Computed values

Task: estimate the r2SCAN result for monoclinic Sc2Se3 in P2_1/m.
Answer: hole eff. mass (directional harmonic avg.) 0.510 m_e

Task: estimate the rev-vdW-DF2 result for rhombohedral MgAl2Te4 in R-3m.
Answer: hole eff. mass (directional harmonic avg.) 1.005 m_e, polycrystalline shear modulus in the Voigt-Reuss-Hill approximation 14.72 GPa, modulus of elasticity (Hill average) 37.50 GPa, elastic stiffness constant C11 63.20 GPa and elastic stiffness constant C12 24.92 GPa